First-principles data

With PBEsol+D3(BJ), we obtain for ordered HgTe0.25Se0.75 in P-43m, #215 a formation energy of -0.1 eV per atom.